Computed values

Within GGA-PBEsol, the Mo_Nb defect in NbRh (P4/mmm) (1 in 16) is found to have a DOS within ~0.4 eV of E_F of 0.816 states/eV per atom. Within LDA, In substituting for Ta in a sheet of TaS2 (25% In) is found to have a DOS within ~0.4 eV of E_F of 0.351 states/eV per atom. The N_O defect in FeO6RuSr2 (Fm-3m) (16.7% N) was studied in TPSS (remark: not the ground state), where its DOS within ~0.4 eV of E_F equals 0.408 states/eV per atom, its spin polarization ratio near the Fermi energy equals -21.78 %, its cell spin magnetic moment equals 3.138 μB and its highest spin moment of any atom equals 2.603 μB. Within GGA-PBE, the V_Zr^× defect in HfSe4Zr (R-3m) (24-atom cell) is found to have a DOS within ~0.4 eV of E_F of 0.187 states/eV per atom. Within GGA-PBEsol, the V_Li^× defect (4-fold site) in AlAs2AuLi2 (R3m) (24-atom cell) is found to have a DOS within ~0.4 eV of E_F of 0.127 states/eV per atom. Within LDA, a neutral N vacancy in Nb2CN (P-3m1) (under +2% of biaxial strain in the (0001) plane, 36-atom cell) is found to have a DOS within ~0.4 eV of E_F of 0.429 states/eV per atom. Mg substituting for Ti in Ti2TaAlC2 (P63/mmc) (25% Mg) was studied in GGA-PBEsol, where its DOS within ~0.4 eV of E_F equals 0.430 states/eV per atom. The Se_S defect in pyrite copper disulfide (12.5% Se) was studied in r²SCAN+D4, where its DOS within ~0.4 eV of E_F equals 0.509 states/eV per atom. Within GGA-PBEsol, the Cl_C defect (site 1 of 4) in C4Nb3Ta2Ti3 (P3m1) (25% Cl) (remark: doubtful: the average over energy may be far from the value at the Fermi level itself, and can even change the other way) is found to have a DOS within ~0.4 eV of E_F of 0.757 states/eV per atom. Within GGA-PBEsol, LiInNb2N4 (F222) is found to have a DOS within ~0.4 eV of E_F of 0.307 states/eV per atom. The Sb_Sn defect (next to 1 Si and 3 Sn) in GeSiSn2 (R3m) (1 in 14) was studied in GGA-PBE, where its DOS within ~0.4 eV of E_F equals 0.223 states/eV per atom. Within r²SCAN, Cu6SnGe (Pmm2) is found to have a DOS within ~0.4 eV of E_F of 0.246 states/eV per atom. The V_Al^× defect (site 2 of 3) in Al6NbW (Cmmm) (32-atom cell) was studied in LDA, where its DOS within ~0.4 eV of E_F equals 0.185 states/eV per atom. Within r²SCAN, the Fe_W defect in TaW (Cmmm) (25% Fe) is found to have a DOS within ~0.4 eV of E_F of 0.748 states/eV per atom, a spin polarization ratio near the Fermi energy of 7.17 %, a cell spin magnetic moment of 1.397 μB and a highest spin moment of any atom of 2.337 μB. Within rSCAN, the Mo_W^× defect in MoTaW (I4mm) (27-atom cell) is found to have a DOS within ~0.4 eV of E_F of 0.419 states/eV per atom. Within GGA-PBEsol, the Al_Sn defect (next to 6 Ag and 3 Sc) in AgScSn (P31m) (1 in 9) is found to have a DOS within ~0.4 eV of E_F of 0.347 states/eV per atom. A neutral Si interstitial in Pt2GeSi (Pm) (32-atom cell) was studied in r²SCAN, where its DOS within ~0.4 eV of E_F equals 0.294 states/eV per atom. The V_Bi^× defect (next to 3 Mg and 1 Sn) in Bi2MgSn (R3m) (28-atom cell) was studied in GGA-PBE, where its DOS within ~0.4 eV of E_F equals 0.260 states/eV per atom. Within r²SCAN, a neutral Al vacancy (next to 8 Al and 4 Ni) in NiAl3 (Cmmm) (32-atom cell) is found to have a DOS within ~0.4 eV of E_F of 0.368 states/eV per atom. cubic niobium monocarbide was studied in GGA-PBE (remark: doubtful), where its DOS within ~0.4 eV of E_F equals 0.375 states/eV per atom. Within GFN1-xTB (tight binding), CGe2Si4Sn (P3m1) is found to have a DOS within ~0.4 eV of E_F of 0.211 states/eV per atom, a largest normal-mode wavenumber at the simulation cell's Brillouin-zone center of 513.8 1/cm and a ΔE_mix vs. P3m1 Si4Ge3Sn and P3m1 Si4C3Sn of 177.8 meV atom⁻¹. Within r²SCAN, MoReS4 (Pmmn) is found to have a DOS within ~0.4 eV of E_F of 0.391 states/eV per atom. Within r²SCAN+rVV10, the Zr_Ca defect in cubic Laves phase Al2Ca (12.5% Zr) is found to have a DOS within ~0.4 eV of E_F of 0.410 states/eV per atom. The Bi_Mg defect in Cu3MgS2Se2 (P3m1) (1 in 4) was studied in GGA-PBE, where its DOS within ~0.4 eV of E_F equals 0.591 states/eV per atom. Within GGA-PBE, the B_i^× defect in hexagonal close-packed thallium (under -1% of biaxial strain in the (0001) plane, 36-atom cell) (remark: doubtful) is found to have a DOS within ~0.4 eV of E_F of 0.445 states/eV per atom. Within LDA, Ba2CaNb4O12Pb (Fmmm) is found to have a DOS within ~0.4 eV of E_F of 0.282 states/eV per atom. Within r²SCAN+rVV10, C4NbSi3 (P3m1) is found to have a DOS within ~0.4 eV of E_F of 0.286 states/eV per atom. Fe8GeSi6Sn (R3) was studied in GGA-PBE, where its DOS within ~0.4 eV of E_F equals 0.734 states/eV per atom, its spin polarization ratio near the Fermi energy equals -43.98 %, its highest spin moment of any atom equals 1.789 μB and its ΔE_mix vs. R3 Fe4GeSi3 and R3 Fe4SnSi3 equals 1.113 meV atom⁻¹. Within WC, HfN3TiZr (P3m1) is found to have a DOS within ~0.4 eV of E_F of 0.334 states/eV per atom. Within GGA-PBE, a neutral C vacancy in Si4GeC3 (P-43m) (32-atom cell) is found to have a DOS within ~0.4 eV of E_F of 0.046 states/eV per atom. Within GGA-PBE, the V_N^× defect (next to 6 Ti) in HfN3Ti2 (P-3m1) (24-atom cell) is found to have a DOS within ~0.4 eV of E_F of 0.422 states/eV per atom. Within GGA-PBE, N3NbZr2 (P-3m1) is found to have a DOS within ~0.4 eV of E_F of 0.372 states/eV per atom.